First-principles data

## fluorinated monoclinic HfO₂(-111) surface (18.3 F/nm²), surface Hf atom (bonded to 4 F and 4 O; 2.2 Å below the adsorbate-free surface's top heavy atom) beside intact adsorbed ZnEt2, coverage 0.76 × 10¹⁴ cm⁻²
r²SCAN ΔSCF on r²SCAN+rVV10 geometries results
remark: its lab check passed, but had no case like this; the surface is metastable, as it has a lower form; its calibration, in a metal, may not carry over; a bond of the surface opens; less sure, as electrons probably drifted into a level that the hole pulls down; less sure for a transition metal in a compound
EB(Hf 4f7/2) (adsorbate-free surface E_vac = 0, calibrated to one experimental line): 24.77 eV